amorphous phase of In-Ga-Zn-O with 3:1:1 cation stoichiometry, O atom (bonded to 1 In and 2 Ga; 3.21 Å from the defect) at interstitial H (charge -1; as a hydroxyl; nearest metals Ga at 2.4 Å, Zn at 2.5 Å, In at 2.6 Å, In at 2.8 Å and In at 2.9 Å) by LAK on r2SCAN geometries (remark: such values missed their lab check; a learned potential made the glass; it may ionize in a larger cell; metals trap two of the electrons, and in HSE06 such forms are almost never as stable as charge +1; includes a lasting rearrangement of the glass) -> ¹⁷O C_Q 4.28 MHz
W in Im-3m, step along [010] on the (100) surface, unreconstructed, one layer high, from the vicinal (301) surface with terraces 4.7 Å wide by RPBE on rescaled PBEsol geometries (remark: the same calculation in r2SCAN+rVV10 missed its lab check; not converged with the slab's thickness or the k-mesh; the unreconstructed terrace may be unstable against steps) -> formation energy per step-edge period -59 meV, formation energy per unit length of step edge -18.3 meV/Å
gas-phase ion-pair formation e⁻ + SnCl(NMe2) → SnCl⁻ + NMe2⁺ (rearranged) + e⁻ by CCSD(T)//ωB97X-D3(BJ) (remark: not checked against measurements) -> thermochemical threshold at 0 K 7.25 eV
fluorinated monoclinic HfO2(-111), with 18.3 F per nm², surface Hf atom (bonded to 5 F and 2 O, and to Cl of the adsorbate; 1.0 Å below the adsorbate-free surface's top heavy atom) beside intact adsorbed TaCl5, coverage 0.76 per nm² by HSE06 ΔSCF on r2SCAN+rVV10 geometries (remark: its lab check passed, but had no case like this; the surface is metastable, as it has a lower form; partly dissociated, with a bond stretched by over 18%; its calibration, in a metal, may not carry over; a bond of the surface opens; less sure, as electrons probably drifted into a level that the hole pulls down; less sure for a transition metal in a compound) -> EB(Hf 4f7/2) (adsorbate-free surface E_vac = 0, calibrated to one experimental line) 25.91 eV
the aqueous cleavage of the Ge-Si bond of Ge(SiH3)(OH)2-SiH3 (a cluster model of SiGe) by HF2⁻, 6 further explicit waters, etchant at 1 mol/L, associative path by ωB97M-V/SMD//B3LYP-D4 (remark: this method missed its lab check; the change with temperature is unreliable; ωB97M-V's barriers for Ge and SiGe are far above those from measured etch rates) -> Gibbs energy of activation at 80 °C taken as the largest increase from the reactants or any preceding minimum 151.2 kJ/mol, lg(k/s⁻¹) per bond from Eyring theory at 80 °C and c(etchant) = 1 mol/L -9.5
HfSiO4 in I41/amd, Zn on Hf's site, net spin 0 μB at charge 0 and 1 μB at charge -1, in a metastable form at charge -1 by DD-r2SCAN (remark: a lower electronic state was found; one charge is never the lowest (negative U); such values missed their lab check) -> classical (Franck-Condon) emission energy for radiative electron capture at charge 0 1.53 eV, vertical absorption energy for exciting a valence band electron to the defect at charge 0 7.05 eV
one Zn adatom at the A step of Ag(111), the step with a square microfacet by transition-state theory on RPBE with r2SCAN+rVV10's prefactor (remark: the same calculation in r2SCAN+rVV10 missed its lab check on barriers) -> step-edge diffusion hop rate per path along the lower side of the step at 25 °C 5.7e+08 s⁻¹, step-edge diffusion hop rate per path along the lower side of the step at 100 °C 3.3e+09 s⁻¹, step-edge diffusion hop rate per path along the lower side of the step at 250 °C 2.5e+10 s⁻¹, step-edge diffusion hop rate per path along the lower side of the step at 400 °C 7.7e+10 s⁻¹
monoclinic ZrO2 in P2_1/c, N_O–N_O complex, charge +3, spin 1/2, on the O site with 3 Zr at a mean 2.09 Å and the O site with 3 Zr at a mean 2.09 Å, about C1 symmetry, nucleus: Zr with 5 O at 2.01 to 2.13 Å and 2 N at 2.30 to 2.36 Å, 2.3 Å from the atom with the most spin by PBEsol on HSE06 geometries (remark: the isotropic part is numerically unsure by about 3 MHz; the isotropic part lacks core polarization) -> ⁹¹Zr isotropic hyperfine coupling constant 20.5 MHz
amorphous ternary oxide containing gallium and zinc in a mole ratio of 2 to 1, O atom (bonded to 3 Ga; 2.65 Å from the defect) at interstitial H (charge -1; as H on metal; nearest metals Ga at 1.6 Å, Ga at 2.0 Å, Ga at 2.5 Å, Ga at 3.1 Å and Zn at 3.4 Å) by DFT-r2SCAN (remark: not checked against measurements; a learned potential made the glass; usually not the lowest form at this charge; without the cell's charged background, about 0.2 eV higher per unit of positive charge; with the core hole its sign may differ) -> initial-state oxygen 1s core-electron binding energy minus its mean value in the film without defects 0.66 eV, initial-state chemical shift of the O 1s XPS binding energy from the same atom's defect-free value 0.00 eV
scandium segregated at the Mo(110)∥TiN(001) coincidence interface, 0.84 nm² of interface per solute atom, surface cell ratio 12:10, relative rotation 26.2°, residual TiN strain -1.9% / -4.1% by DFT-PBEsol (remark: the same calculation in r2SCAN missed its lab check; an idealized interface, with no sites tried inside the TiN; the fracture surfaces are metastable) -> Rice-Wang change in work of separation per solute atom, solute on the TiN fracture surface (negative if embrittling) 2.65 eV
gaseous BiCl3, name: bismuth trichloride by G0W0@ωB97X-D3(BJ)//ωB97X-D3(BJ) (remark: not checked against measurements) -> ionization energy of occupied level 2, counted from the highest, degenerate levels grouped 11.6 eV, ionization energy of occupied level 3, counted from the highest, degenerate levels grouped 12.1 eV, ionization energy of occupied level 4, counted from the highest, degenerate levels grouped 13.0 eV, ionization energy of occupied level 5, counted from the highest, degenerate levels grouped 13.7 eV, ionization energy of occupied level 6, counted from the highest, degenerate levels grouped 19.5 eV, ionization energy of occupied level 7, counted from the highest, degenerate levels grouped 24.8 eV
pristine cobalt (0001) substrate, Cl atom (bonded to 3 Co of the surface; one of 3 alike) of reacted InCl3 (split into In (on Co) and 3 × Cl (on Co)), at a coverage of 1.19/nm² by r2SCAN on r2SCAN+rVV10 geometries (remark: other products may be lower) -> net Bader charge of the chlorine atom in the ground state -0.57 e, atoms-in-molecules (AIM) charge on Cl with the core vacancy present and its charge counted -0.06 e, extra electrons in the adsorbate's Bader volumes with the core hole relative to the ground state (overestimate of charge transfer) 0.59, full span of initial-state Cl 2p3/2 XPS shifts within the set of like atoms (highest − lowest) 0.06 eV
bare GaN(10-10), ordered monolayer of the phosphonic acid C18H39O3P (R-PO(OH)2 → RPO3H* + H*, R = octadecyl, H* on a surface anion), 4.06 molecules per nm², 2 per cell by rev-vdW-DF2 (remark: protons moved, so the layer isn't quite the equation's product) -> tail gauche bond count 0 per cell, average number of bonds anchoring the adsorbate to the surface 1.5 per molecule, avg. bond length, adsorbate O to substrate Ga 1.85 Å
gaseous RuOCl2(CO)2 by ωB97M-V//ωB97X-D3(BJ) (remark: spin-contaminated; a ground state's spin is unsure) -> singlet–triplet gap (ET − ES) 1.1 kJ/mol
beta-Ga2O3, Be_Ga–Ge_Ga complex, Ga site (4 × O, 1.84–1.87 Å), q = 0 by DFT-r2SCAN -> O Bader charge (one atom, 0.9 Å from the defect center) -1.36 e, O Bader charge (one atom, 2.2 Å from the defect center) -1.42 e, O Bader charge (one atom, 2.3 Å from the defect center) -1.40 e, average Bader charge of 2 O atoms 2.4 Å from the defect center -1.30 e, Ga Bader charge (one atom, 2.9 Å from the defect center) 1.99 e, O Bader charge (one atom, 3.0 Å from the defect center) -1.40 e
C on Si's site with added H near the interface of pseudomorphic Si0.75Ge0.25 on Si(001), 3.4 Å from interface 1 on the Si0.75Ge0.25 side by DFT-HSE06 (remark: one site in one model) -> integrated spin density in charge state 0 1 μB, maximum Hirshfeld spin moment on a single atom (Si), charge state 0 0.44 μB
reaction ZrCp2Cl2(g) + Si2H6(g) → ZrSi2(s) + 2 CpH(g) + H2(g) + 2 HCl(g) by rev-vdW-DF2 (remark: this method missed its lab check, putting depositions too far uphill) -> reaction energy from total electronic energies 2.91 eV, reaction free energy ΔG(T = 200 °C, pi = 1 bar for each gas) 1.03 eV, reaction free energy ΔG(T = 300 °C, pi = 1 bar for each gas) 0.65 eV, reaction free energy ΔG(T = 400 °C, pi = 1 bar for each gas) 0.28 eV
the reaction W((CH3)3CN)2(N(CH3)2)2* → W((CH3)3CN)2(CH3NCH2)(N(CH3)2)* + H* on Si-terminated tetragonal WSi2(112) by harmonic transition-state theory on rev-vdW-DF2 (remark: this method missed its lab check on barriers) -> log10(k1/s⁻¹), forward step, T = 200 °C -3.4, log10(k1/s⁻¹), forward step, T = 300 °C -0.5, log10(k1/s⁻¹), forward step, T = 400 °C 1.6, common logarithm of the rate constant of the back reaction in s⁻¹ per site, at 300 °C and unit coverages -2.1, reactive sticking coefficient at 300 °C (log10) 0.0
gas-phase abstraction Pt(CH3)2(cod) + NH2 → Pt(CH2)(CH3)(cod) + NH3, cod: 1,5-cyclooctadiene by ωB97M-V//ωB97X-D3(BJ) (remark: this method missed its lab check on transition metals' reaction enthalpies) -> heat of reaction ΔH at 298 K -42.2 kJ/mol, reaction free energy ΔG at 100 °C and 1 bar -44.2 kJ/mol, reaction free energy ΔG at 200 °C and 1 bar -44.9 kJ/mol, reaction free energy ΔG at 300 °C and 1 bar -45.6 kJ/mol, reaction free energy ΔG at 400 °C and 1 bar -46.3 kJ/mol
one Ti adatom on strained Au(111) (εxx = εyy = +1.5%) by RPBE (remark: the same calculation in r2SCAN+rVV10 missed its lab check on metal adatoms) -> adsorption energy relative to the free atom (negative = bound) -3.448 eV
α-Al2O3 in R-3c, Zn on Al's site next to a vacancy of O, charge +2, spin 1/2, about C1 symmetry, nucleus: Zn with 5 O at 1.90 to 2.01 Å, part of the defect, 2.0 Å from the atom with the most spin by DFT-HSE06 -> quadrupole coupling constant of ⁶⁷Zn 7.34 MHz, electric field gradient asymmetry parameter 0.40, spin density integrated over the atom's Voronoi cell 0.118 electrons, PAW-sphere s spin population of the atom -0.026 electrons, p-orbital spin population in the atom's PAW sphere -0.022 electrons, d-orbital spin population in the atom's PAW sphere 0.175 electrons
initially adsorbate-free Si(111)-(2×2) with adatoms and rest atoms, bearing 5.9 adsorbed HF per nm², cell area 1.53 nm² by r2SCAN+rVV10 (remark: a rebuilt layer, which a real surface needn't reach) -> Q_Bader (mean, before modification) of surface Si that ends up bonded to 1 added H 0.03 e, mean net atomic charge (Bader) after modification, surface Si with 1 added H neighbors 0.73 e, average backbond length to Si before the modification for surface Si bound to 1 of the added H (intact backbonds only) 2.383 Å, average backbond length to Si after the modification for surface Si bound to 1 of the added H (intact backbonds only) 2.347 Å
SiO2 on Si0.5Ge0.5(001) pseudomorphic to Si, O atom (bonded to 2 Si at 1.60 to 1.64 Å with an angle of 145°; 3.2 Å from the defect's centre; 0.8 Å into the amorphous SiO2 from the interface) at a Si dangling bond (backed by two Si and one Ge, a model of the Pb1 centre) (charge -1; 0.7 Å into the Si0.5Ge0.5 from the interface) in a stack by PBEsol ΔSCF on HSE06 geometries (remark: atoms' shifts narrowly missed their lab check; one small model of the interface; the alloy is an ordered stand-in) -> O 1s binding energy shift relative to the average inside the defect-free amorphous SiO2 -1.25 eV, initial-state O 1s CLS vs. the mean line of the defect-free a-SiO2 interior -0.51 eV, O 1s binding energy shift arising from final-state effects, relative to the average line inside the amorphous SiO2 in the absence of the defect -0.74 eV
Hf2Si2O5N2 in the amorphous state, reaction Si-O + HBr → Si-Br + H-O of one molecule with one Si-O bond, attack on Si bonded to 2 O and 2 N, cleaving one typical 1.67 Å bond to O that bridges 2 Si at 129° by rev-vdW-DF2 on r2SCAN+rVV10 geometries (remark: not checked against measurements; a learned potential made the glass; other bonds change too; the search is unsure in glasses with a metal) -> reactant complex energy with respect to the isolated molecule and the empty glass 1.95 eV
Al- and Nb-codoped o-HfO2 (Pca2₁), Al at 6.25% and Nb at 6.25% of the cation sublattice, (001) film, εxx = εyy = -2%, single SQS cell (Hf28Al2Nb2O64) by r2SCAN+rVV10 -> average bond length of Al 1.916 Å
ZrSiO4 in I41/amd, vacancy of Zr, net spin 0 μB at charge 0 and 1 μB at charge -1, in a metastable form at charge -1 by DD-r2SCAN + one-dimensional multiphonon theory with HSE06 coupling (remark: a lower electronic state was found; one charge is never the lowest (negative U); the carrier changes its orbital on the way; near or past the s-wave limit, so it only shows fast capture; such values missed their lab check badly, and real capture can be far faster) -> hole capture cross section by direct multiphonon emission at 300 K for the defect in charge state -1 2.2e-13 cm²
amorphous ternary oxide containing indium and gallium in a mole ratio of 1 to 2, O atom (bonded to 1 In and 3 Ga; 3.89 Å from the defect) at interstitial H (charge +1; as a hydroxyl; nearest metals Ga at 2.3 Å, Ga at 2.4 Å, In at 2.8 Å, Ga at 3.0 Å and Ga at 3.0 Å) by DFT-r2SCAN (remark: not checked against measurements; a learned potential made the glass; without the cell's charged background, about 0.2 eV higher per unit of positive charge; with the core hole its sign may differ) -> initial-state oxygen 1s core-electron binding energy minus its mean value in the film without defects 0.32 eV, initial-state chemical shift of the O 1s XPS binding energy from the same atom's defect-free value 0.15 eV
CuAu-ordered GaAlAs2 in P-4m2, interstitial Co, an ordered alloy by G0W0@r2SCAN + r2SCAN relaxation energies (remark: a lower state may be missing; less sure for a partly filled d or f shell; a charge may not be stable; not converged with the cell's size; not checked against measurements) -> (0/1−) CTL above the VBM 1.83 eV
(101) surface of α-cristobalite SiO2 with 4.9 Q³ silanols/nm², band of the Hf-O stretch of OH bonded to Hf (mixed with the motion of the slab's own bonds; the higher in wavenumber of 2 such; one mode per cell) at the reacting site before the step O-Hf(C5H5)(OH)2* + H2O → O-Hf(OH)3* + CpH (earlier: HfCp(NMe2)3 binds at O-H and loses NMe2 as HNMe2, then H2O replaces the grafted group's NMe2 with OH, releasing HNMe2 (twice)), simulation cell of 1.6 nm² by r2SCAN+rVV10 -> average interatomic distance in the bonds that stretch 1.940 Å, Cartesian force constant of the bonded pair projected onto the bond axis 21.3 eV/Å²
(2×2) phase of fcc-site O on Ir(111) at 1/4 ML coverage, surface Ir atom (bonded to 9 Ir, and to Cl of the adsorbate; 1.2 Å below the adsorbate-free surface's top heavy atom) beside intact adsorbed SiMeCl3, at a coverage of 0.98/nm² by r2SCAN ΔSCF on r2SCAN+rVV10 geometries (remark: its lab check passed, but had no case like this; at best metastable, as a reacted form is lower) -> Ir 4f7/2 core-level binding energy relative to EF (calibrated against one experimental peak) 60.26 eV, EB(Ir 4f7/2) − EB(substrate Ir 4f7/2) -0.55 eV, initial-state Ir 4f7/2 chemical shift referenced to the substrate signal -0.55 eV, final-state component of the Ir 4f7/2 CLS (referenced to the substrate line) 0.00 eV
transition state of the gas-phase protolysis Si(CH3)2(N(CH3)2)(NH2) + NH3 → Si(CH3)(N(CH3)2)(NH2)2 + CH4, S = 0 pathway by ωB97X-D3(BJ) -> distance between the H and C atoms of the bond being made 1.61 Å, BO_Mayer(H–C) of the forming bond 0.35
transition state of the gas-phase abstraction Sc(N(CH3)2)3 + NH2 → Sc(CH3NCH2)(N(CH3)2)2 + NH3, doublet pathway by ωB97X-D3(BJ) -> d(C–H) of the breaking bond 1.31 Å, C–H Mayer BO (bond being broken) 0.62, distance between the N and H atoms of the bond being made 1.48 Å, BO_Mayer(N–H) of the forming bond 0.29